DFT results

PBEsol on HSE06 geometries run on a-ZrO2/a-Al2O3 stack, O vacancy (charge +2; 1.1 Å into the amorphous Al2O3 from the interface; nearest its centre are O at 1.5 Å, Al at 1.7 Å and Al at 2.2 Å) in a stack (remark: atoms' shifts narrowly missed their lab check; one small model of the interface) finished: defect-induced initial-state ΔEB(O 1s) for one atom at a distance of 1.5 Å from the defect center = 0.87 eV, defect-induced initial-state ΔEB(Al 2p) for one atom at a distance of 1.7 Å from the defect center = 0.74 eV, defect-induced initial-state ΔEB(Al 2p) for one atom at a distance of 2.2 Å from the defect center = 0.75 eV, defect-induced initial-state ΔEB(O 1s) for one atom at a distance of 2.2 Å from the defect center = 1.23 eV, defect-induced initial-state ΔEB(O 1s) for one atom at a distance of 2.4 Å from the defect center = 1.03 eV, defect-induced initial-state ΔEB(Zr 3d) for one atom at a distance of 2.4 Å from the defect center = 0.54 eV
PBEsol on HSE06 geometries run on HfO2-on-SiO2 dielectric stack on the (110) surface of silicon, O vacancy (charge 0; 1.5 Å into the amorphous HfO2 from the SiO2/HfO2 interface nearest the channel's upper face; nearest its centre are Hf at 1.9 Å, Hf at 2.0 Å and Hf at 2.0 Å) in a stack (remark: atoms' shifts narrowly missed their lab check; one small model of the interface) finished: defect-induced initial-state O 1s binding-energy shift for one atom 2.6 Å from the defect center (2nd highest value among 3 site types at that distance) = 0.04 eV, change in O 1s binding energy on introducing the defect (initial-state model, single-atom value, highest among 3 kinds of site 2.6 Å from the defect centre) = 0.23 eV, defect-induced initial-state ΔEB(O 1s) for one atom at a distance of 2.7 Å from the defect center = 0.09 eV, defect-induced initial-state ΔEB(O 1s) for one atom at a distance of 2.8 Å from the defect center = 0.17 eV, defect-induced initial-state ΔEB(O 1s) for one atom at a distance of 2.9 Å from the defect center = 0.14 eV, defect-induced initial-state ΔEB(O 1s) for one atom at a distance of 3.2 Å from the defect center = -0.01 eV
PBEsol on HSE06 geometries run on HfO2/SiO2 dielectric stack on the (001) surface of Si0.75Ge0.25 constrained in plane to the Si lattice constant, interstitial H (charge +1; 2.8 Å into the amorphous SiO2 from the SiO2/HfO2 interface nearest the channel's lower face; nearest its centre are H at 0.0 Å, O at 1.0 Å and O at 1.8 Å) in a stack (remark: atoms' shifts narrowly missed their lab check; one small model of the interface; the alloy is an ordered stand-in) finished: defect-induced initial-state ΔEB(O 1s) for one atom at a distance of 1.0 Å from the defect center = 2.23 eV, defect-induced initial-state ΔEB(O 1s) for one atom at a distance of 1.8 Å from the defect center = 0.82 eV, defect-induced initial-state ΔEB(Si 2p) for one atom at a distance of 2.3 Å from the defect center = 0.89 eV, defect-induced initial-state ΔEB(O 1s) for one atom at a distance of 2.5 Å from the defect center = 0.56 eV, defect-induced initial-state ΔEB(Si 2p) for one atom at a distance of 2.7 Å from the defect center = 0.34 eV, defect-induced initial-state ΔEB(O 1s) for one atom at a distance of 2.7 Å from the defect center = 0.39 eV
PBEsol on HSE06 geometries run on a-Hf0.5Zr0.5O2/a-SiO2 stack, O vacancy (charge +2; 0.3 Å into the amorphous Hf0.5Zr0.5O2 from the interface; nearest its centre are O at 1.5 Å, Zr at 2.0 Å and Si at 2.1 Å) in a stack (remark: atoms' shifts narrowly missed their lab check; one small model of the interface; includes a wider rearrangement of the stack; atoms move off their sites) finished: defect-induced initial-state ΔEB(O 1s) for one atom at a distance of 3.4 Å from the defect center = 0.21 eV, defect-induced initial-state ΔEB(O 1s) for one atom at a distance of 3.5 Å from the defect center = 1.23 eV, defect-induced initial-state ΔEB(Zr 3d) for one atom at a distance of 3.6 Å from the defect center = 0.28 eV, defect-induced initial-state ΔEB(O 1s) for one atom at a distance of 3.6 Å from the defect center = 0.56 eV, defect-induced initial-state ΔEB(Zr 3d) for one atom at a distance of 3.8 Å from the defect center = 0.33 eV
PBEsol on HSE06 geometries run on a-Al2O3/a-InGaZn4O7 stack, interstitial O (charge 0; 0.3 Å into the amorphous Al2O3 from the interface; nearest its centre are O at 0.0 Å, O at 1.5 Å and Al at 1.8 Å) in a stack (remark: atoms' shifts narrowly missed their lab check; one small model of the interface) finished: defect-induced initial-state ΔEB(O 1s) for one atom at a distance of 1.5 Å from the defect center = 1.99 eV, defect-induced initial-state ΔEB(Al 2p) for one atom at a distance of 1.8 Å from the defect center = -0.07 eV, defect-induced initial-state ΔEB(O 1s) for one atom at a distance of 2.7 Å from the defect center = -0.01 eV, defect-induced initial-state ΔEB(In 3d) for one atom at a distance of 2.7 Å from the defect center = -0.07 eV, defect-induced initial-state ΔEB(O 1s) for one atom at a distance of 2.8 Å from the defect center = 0.12 eV, defect-induced initial-state ΔEB(Zn 2p) for one atom at a distance of 2.8 Å from the defect center = 0.01 eV
PBEsol on HSE06 geometries run on a-HfO2/a-In3GaZn2O8 stack, O vacancy (charge +2; 0.1 Å into the amorphous HfO2 from the interface; nearest its centre are O at 1.0 Å, Hf at 2.2 Å and Hf at 2.3 Å) in a stack (remark: atoms' shifts narrowly missed their lab check; one small model of the interface; includes a wider rearrangement of the stack; atoms move off their sites) finished: defect-induced initial-state ΔEB(O 1s) for one atom at a distance of 3.5 Å from the defect center = 0.19 eV, defect-induced initial-state ΔEB(In 3d) for one atom at a distance of 3.5 Å from the defect center = 0.23 eV, defect-induced initial-state ΔEB(O 1s) for one atom at a distance of 3.6 Å from the defect center = 0.36 eV, defect-induced initial-state ΔEB(O 1s) for one atom at a distance of 3.7 Å from the defect center = 0.19 eV
PBEsol on HSE06 geometries run on N-incorporated SiO2 on the polar surfaces of 4H-SiC, O vacancy (charge +1; spin moment 1 μB; 2.0 Å into the amorphous SiO2 from the interface at the Si face (0001) of 4H-SiC; nearest its centre are O at 1.6 Å, Si at 1.9 Å and C at 2.2 Å) in a stack (remark: atoms' shifts narrowly missed their lab check; one small model of the interface; atoms move off their sites; the carrier is trapped on other atoms nearby) finished: defect-induced initial-state ΔEB(O 1s) for one atom at a distance of 1.6 Å from the defect center = 0.30 eV, defect-induced initial-state ΔEB(Si 2p) for one atom at a distance of 1.9 Å from the defect center = -0.01 eV, defect-induced initial-state ΔEB(C 1s) for one atom at a distance of 2.2 Å from the defect center = 0.23 eV, defect-induced initial-state ΔEB(O 1s) for one atom at a distance of 2.7 Å from the defect center = 0.18 eV, defect-induced initial-state ΔEB(Si 2p) for one atom at a distance of 2.8 Å from the defect center = 0.51 eV, defect-induced initial-state ΔEB(N 1s) for one atom at a distance of 2.9 Å from the defect center = 0.69 eV
PBEsol on HSE06 geometries run on HfO2-covered Si(001), O vacancy (charge 0; 2.7 Å into the amorphous HfO2 from the interface; nearest its centre are Hf at 2.1 Å, Hf at 2.1 Å and Hf at 2.1 Å) in a stack (remark: atoms' shifts narrowly missed their lab check; one small model of the interface) finished: defect-induced initial-state ΔEB(O 1s) for one atom at a distance of 3.5 Å from the defect center = 0.02 eV, defect-induced initial-state ΔEB(Si 2p) for one atom at a distance of 3.6 Å from the defect center = 0.01 eV, defect-induced initial-state ΔEB(O 1s) for one atom at a distance of 3.8 Å from the defect center = -0.01 eV
PBEsol on HSE06 geometries run on Al2O3/GaN(0001) interface, interstitial H (charge +1; 2.1 Å into the amorphous Al2O3 from the interface at the N face (000-1) of GaN; nearest its centre are H at 0.0 Å, O at 1.0 Å and O at 1.6 Å) in a stack (remark: atoms' shifts narrowly missed their lab check; one small model of the interface; the glass has partly ordered; includes a wider rearrangement of the stack) finished: change in O 1s binding energy on introducing the defect (initial-state model, single atom, lower in value of 2 kinds of site 3.0 Å from the defect centre) = 0.39 eV, defect-induced ΔEB(O 1s) (initial state, one atom 3.0 Å from the defect center, higher of 2 distinct values there) = 0.48 eV, change in O 1s binding energy on introducing the defect (initial-state model, single atom, lower in value of 2 kinds of site 3.1 Å from the defect centre) = 0.45 eV, defect-induced ΔEB(O 1s) (initial state, one atom 3.1 Å from the defect center, higher of 2 distinct values there) = 0.57 eV, defect-induced initial-state ΔEB(Al 2p) for one atom at a distance of 3.1 Å from the defect center = 0.61 eV, defect-induced initial-state ΔEB(O 1s) for one atom at a distance of 3.2 Å from the defect center = 0.41 eV
PBEsol on HSE06 geometries run on a-HfO2/a-SiO2 stack, interstitial O (charge -2; 1.1 Å into the amorphous HfO2 from the interface; nearest its centre are O at 0.0 Å, Si at 1.6 Å and Hf at 2.0 Å) in a stack (remark: atoms' shifts narrowly missed their lab check; one small model of the interface) finished: defect-induced initial-state ΔEB(O 1s) for one atom at a distance of 2.6 Å from the defect center = -0.95 eV, change in O 1s binding energy on introducing the defect (initial-state model, single atom, lower in value of 2 kinds of site 2.7 Å from the defect centre) = -1.00 eV, defect-induced ΔEB(O 1s) (initial state, one atom 2.7 Å from the defect center, higher of 2 distinct values there) = -0.89 eV, defect-induced initial-state ΔEB(O 1s) for one atom at a distance of 2.8 Å from the defect center = -0.61 eV, defect-induced initial-state ΔEB(O 1s) for one atom at a distance of 2.9 Å from the defect center = -0.49 eV, defect-induced initial-state ΔEB(O 1s) for one atom at a distance of 3.7 Å from the defect center = -0.65 eV
PBEsol on HSE06 geometries run on Al2O3-covered Si(001), interstitial H (charge -1; 0.9 Å into the Si from the interface; nearest its centre are H at 0.0 Å, Si at 1.5 Å and O at 2.4 Å) in a stack (remark: atoms' shifts narrowly missed their lab check; one small model of the interface) finished: defect-induced initial-state ΔEB(O 1s) for one atom at a distance of 3.7 Å from the defect center = -1.41 eV, defect-induced initial-state ΔEB(O 1s) for one atom at a distance of 3.8 Å from the defect center = 0.80 eV, defect-induced initial-state ΔEB(Al 2p) for one atom at a distance of 4.1 Å from the defect center = -0.75 eV, defect-induced initial-state ΔEB(O 1s) for one atom at a distance of 4.1 Å from the defect center = -0.31 eV
PBEsol on HSE06 geometries run on SiO2/Si0.75Ge0.25(110) strained to Si, Si dangling bond (backed by two O and one Si) with P in place of the Si (charge 0; 1.5 Å into the amorphous SiO2 from the interface; nearest its centre are P at 0.0 Å, O at 1.6 Å and O at 1.6 Å) in a stack (remark: atoms' shifts narrowly missed their lab check; one small model of the interface) finished: defect-induced ΔEB(O 1s) (initial state, one atom 3.7 Å from the defect center, higher of 2 distinct values there) = 0.07 eV, average initial-state O 1s BE shift due to the defect for 2 atoms 3.8 Å from its center = 0.07 eV, defect-induced initial-state ΔEB(O 1s) for one atom at a distance of 3.9 Å from the defect center = 0.07 eV, defect-induced initial-state ΔEB(O 1s) for one atom at a distance of 4.1 Å from the defect center = -0.01 eV, defect-induced initial-state ΔEB(Si 2p) for one atom at a distance of 4.1 Å from the defect center = 0.00 eV
PBEsol on r²SCAN geometries run on amorphous SiO2 between W(110) electrodes with 1.8 more O per nm², Al on Si's site (3.0 Å into the amorphous SiO2 from the electrode's outer plane; nearest its centre are Al at 0.0 Å, O at 1.7 Å and O at 1.7 Å) in a stack (remark: atoms' shifts narrowly missed their lab check; one small model of the interface; the stack has a lower, rebuilt form; includes a wider rearrangement of the stack) finished: change in O 1s binding energy on introducing the defect (initial-state model, single atom, lower in value of 2 kinds of site 1.7 Å from the defect centre) = -1.26 eV, defect-induced ΔEB(O 1s) (initial state, one atom 1.7 Å from the defect center, higher of 2 distinct values there) = -1.01 eV, change in O 1s binding energy on introducing the defect (initial-state model, single atom, lower in value of 2 kinds of site 1.8 Å from the defect centre) = -1.25 eV, defect-induced ΔEB(O 1s) (initial state, one atom 1.8 Å from the defect center, higher of 2 distinct values there) = 0.61 eV, defect-induced initial-state ΔEB(Si 2p) for one atom at a distance of 2.9 Å from the defect center = -0.70 eV, defect-induced initial-state ΔEB(O 1s) for one atom at a distance of 3.1 Å from the defect center = 0.23 eV
PBEsol on HSE06 geometries run on a-HfO2/a-InGa3Zn2O8 stack, Ga vacancy with added 2 H (charge +2; spin moment 1 μB; 2.3 Å into the amorphous InGa3Zn2O8 from the interface; nearest its centre are In at 1.5 Å, O at 1.7 Å and O at 1.9 Å) in a stack (remark: atoms' shifts narrowly missed their lab check; one small model of the interface; includes a wider rearrangement of the stack; an unsure alignment; atoms move off their sites; the passivant doesn't stay bonded at the defect) finished: change in O 1s binding energy on introducing the defect (initial-state model, single atom, lower in value of 2 kinds of site 4.3 Å from the defect centre) = 0.09 eV, defect-induced ΔEB(O 1s) (initial state, one atom 4.3 Å from the defect center, higher of 2 distinct values there) = 0.41 eV, defect-induced initial-state ΔEB(Zn 2p) for one atom at a distance of 4.4 Å from the defect center = -0.23 eV, defect-induced initial-state ΔEB(O 1s) for one atom at a distance of 4.8 Å from the defect center = 0.00 eV, defect-induced initial-state ΔEB(O 1s) for one atom at a distance of 5.0 Å from the defect center = -0.56 eV, defect-induced initial-state ΔEB(Zn 2p) for one atom at a distance of 5.0 Å from the defect center = 0.15 eV
PBEsol on r²SCAN geometries run on monoclinic HfO2(010) between W(110) electrodes with 5.6 more O per nm², Si on Hf's site (2.0 Å into the monoclinic HfO2(010) from the electrode's outer plane; nearest its centre are Si at 0.0 Å, O at 1.6 Å and O at 1.7 Å) in a stack (remark: atoms' shifts narrowly missed their lab check; one small model of the interface; includes a wider rearrangement of the stack) finished: defect-induced initial-state ΔEB(O 1s) for one atom at a distance of 3.0 Å from the defect center = -0.70 eV, defect-induced initial-state ΔEB(Hf 4f) for one atom at a distance of 3.1 Å from the defect center = 0.08 eV, defect-induced initial-state ΔEB(O 1s) for one atom at a distance of 3.1 Å from the defect center = -0.66 eV, defect-induced initial-state ΔEB(O 1s) for one atom at a distance of 3.2 Å from the defect center = 0.04 eV, defect-induced initial-state ΔEB(W 4f) for one atom at a distance of 3.4 Å from the defect center = 0.04 eV, defect-induced initial-state ΔEB(O 1s) for one atom at a distance of 3.5 Å from the defect center = 0.39 eV
PBEsol on r²SCAN geometries run on TiN(111)/orthorhombic Hf0.5Zr0.5O2/TiN(111) stack, Al on Zr's site (2.8 Å into the orthorhombic Hf0.5Zr0.5O2 from the electrode's outer plane that the polarization points towards; nearest its centre are Al at 0.0 Å, O at 1.8 Å and O at 1.9 Å) in a stack (remark: atoms' shifts narrowly missed their lab check; one small model of the interface; the stack's own moments are left out) finished: defect-induced initial-state ΔEB(O 1s) for one atom at a distance of 3.0 Å from the defect center = -0.05 eV, defect-induced initial-state ΔEB(Hf 4f) for one atom at a distance of 3.1 Å from the defect center = -0.10 eV, defect-induced initial-state ΔEB(O 1s) for one atom at a distance of 3.2 Å from the defect center = -0.32 eV, defect-induced initial-state ΔEB(Hf 4f) for one atom at a distance of 3.2 Å from the defect center = 0.03 eV, defect-induced initial-state ΔEB(Ti 2p) for one atom at a distance of 3.5 Å from the defect center = 0.19 eV, change in Hf 4f binding energy on introducing the defect (initial-state model, single atom, lower in value of 2 kinds of site 3.5 Å from the defect centre) = -0.21 eV